PBEsol predicts that an O substitutional on N (O_N) (next to 3 Ga and 3 Y) in YScGaN3 (space group P3m1) (-3% biaxial strain in the (0001) plane, 1/12 doping) (remark: doubtful: it includes the strain energy of another functional's geometry) has a substitution energy E_sub of -2.91 eV. LDA predicts that a Zn substitutional on Au (Zn_Au) in purple plague (AuAl2) (1-in-16 replacement) (remark: doubtful: it includes the strain energy of another functional's geometry) has a substitution energy E_sub of 1.33 eV. PBEsol predicts that a Sb substitutional on Si (Sb_Si) (site 2 of 4) in TiSi4C5 (space group R3m) (1-in-16 replacement) has a substitution energy E_sub of 3.33 eV. PBE gives Si substituting for As (site 3 of 3) in Ga6PNAs3Sb (space group P1) (1 in 12) a substitution energy E_sub of 1.05 eV. LDA predicts that Sn substituting for Al in wurtzite AlN (space group P63mc) (1 in 24) has a substitution energy E_sub of 5.69 eV. PBEsol predicts that In substituting for Ga in AuGaAl (space group I-4m2) (under +4.5% of biaxial strain in the (001) plane, 1 in 8) has a substitution energy E_sub of 0.22 eV. LDA gives Ba substituting for Sr in Sr2TiRuO6 (space group P4/mmm) (1 in 8) a substitution energy E_sub of 0.15 eV. PBE+D3(BJ) gives a P substitutional on S (P_S) (3-fold site) in Sb2S3 (antimony trisulfide) (space group C2/m) (1-in-18 replacement) a substitution energy E_sub of 1.43 eV. r2SCAN predicts that a P substitutional on As (P_As) (next to 3 Ga and 3 Ti) in Ti2GaAs3 (space group P-6m2) (1-in-12 replacement) has a substitution energy E_sub of -0.11 eV. revTPSS predicts that a C substitutional on N (C_N) (site 2 of 2) in B3N2P (space group P3m1) (1-in-8 replacement) (remark: doubtful: it includes the strain energy of another functional's geometry) has a substitution energy E_sub of 0.59 eV. PBE gives Bi substituting for Ge in rhombohedral CsGeBr3 (space group R3m) (1 in 7) a substitution energy E_sub of 1.06 eV. PET-OMat-S (machine-learned potential) gives a Si substitutional on Ga (Si_Ga) (site 2 of 3) in Ga4AlB3N8 (space group Pmm2) (1-in-8 replacement) a substitution energy E_sub of -1.42 eV. LDA gives an As substitutional on Si (As_Si) in tetragonal tungsten disilicide (space group I4/mmm) (1-in-18 replacement) a substitution energy E_sub of 1.26 eV. PBE predicts that a Ge substitutional on N (Ge_N) (next to 1 Al and 5 Sc) in ordered Sc0.75Al0.25N (space group Cmmm) (1-in-16 replacement) (remark: doubtful: it includes the strain energy of another functional's geometry) has a substitution energy E_sub of 7.17 eV. r2SCAN gives P substituting for S in Hg4STe3 (space group I-42m) (1 in 4) (remark: doubtful) a substitution energy E_sub of 0.97 eV. r2SCAN predicts that a Mn substitutional on Hf (Mn_Hf) in L12 HfIr3 (1-in-8 replacement) has a substitution energy E_sub of 3.86 eV. PBEsol predicts that a Sc substitutional on Nb (Sc_Nb) in NbSiC2 (space group P63mc) (1-in-8 replacement) (remark: doubtful: it includes the strain energy of another functional's geometry) has a substitution energy E_sub of -0.60 eV. PET-OMat-S (machine-learned potential) predicts that a Pb substitutional on Al (Pb_Al) in LaYAl2O6 (space group R32) (1-in-8 replacement) has a substitution energy E_sub of 8.38 eV. PET-OMAD-S (machine-learned potential) predicts that a Si substitutional on Al (Si_Al) (10-fold site) in RuCuAl4 (space group R-3m) (1-in-16 replacement) has a substitution energy E_sub of -0.76 eV. PBEsol predicts that a Cu substitutional on Al (Cu_Al) (site 2 of 3) in ordered Nb0.5Ta0.5Al3 (space group Cmmm) (1-in-24 replacement) has a substitution energy E_sub of 0.50 eV. PET-OMat-S (machine-learned potential) gives Sb substituting for Sn (3-fold site) in Ge2Si3C3Sn2 (space group P3m1) (1 in 6) a substitution energy E_sub of 1.23 eV. PBEsol predicts that Ti substituting for Zr in ZrNb3C4 (space group R-3m) (1 in 4) has a substitution energy E_sub of 0.18 eV. PBE predicts that a Sn substitutional on Zr (Sn_Zr) in ordered Hf0.75Zr0.25N (space group Pm-3m) (1-in-4 replacement) has a substitution energy E_sub of 6.19 eV. LDA predicts that a Cl substitutional on O (Cl_O) (next to 2 Cd and 4 Mg) in Mg2CdZnO4 (space group P4/mmm) (1-in-16 replacement) (remark: doubtful: it includes the strain energy of another functional's geometry) has a substitution energy E_sub of 4.42 eV. PET-OMat-S (machine-learned potential) gives a Sb substitutional on Se (Sb_Se) (site 1 of 2) in Cd3Hg3Se2Te4 (space group P1) (1-in-4 replacement) a substitution energy E_sub of 1.48 eV. PBEsol gives a P substitutional on C (P_C) (site 5 of 5) in SiC (silicon carbide) (space group P3m1) (1-in-20 replacement) (remark: doubtful: it includes the strain energy of another functional's geometry) a substitution energy E_sub of 2.56 eV. r2SCAN predicts that a Co substitutional on Pt (Co_Pt) in Ti2Pt2SiGe (space group P-4m2) (1-in-8 replacement) has a substitution energy E_sub of 1.52 eV. PBEsol predicts that a Sn substitutional on Nb (Sn_Nb) in Ta2NbC3 (space group P-3m1) (1-in-4 replacement) has a substitution energy E_sub of 5.66 eV. PET-OMat-S (machine-learned potential) predicts that Sn substituting for Al (site 2 of 2) in Ga5Al2PAs6 (space group Cm) (1 in 6) has a substitution energy E_sub of 1.24 eV. SevenNet-l3i5 (machine-learned potential) predicts that a S substitutional on N (S_N) (next to 3 Ga and 1 In) in In3Ga2AlN6 (space group Cm) (1-in-18 replacement) has a substitution energy E_sub of 0.04 eV. r2SCAN gives a S substitutional on Te (S_Te) (next to 3 Bi) in a sheet of GeBi2Te4 (1-in-16 replacement) (remark: doubtful: it includes the strain energy of another functional's geometry) a substitution energy E_sub of -0.12 eV. PBE gives an Ag substitutional on Pd (Ag_Pd) in pyrite-type palladium diselenide (1-in-8 replacement) (remark: doubtful: it includes the strain energy of another functional's geometry) a substitution energy E_sub of 0.57 eV.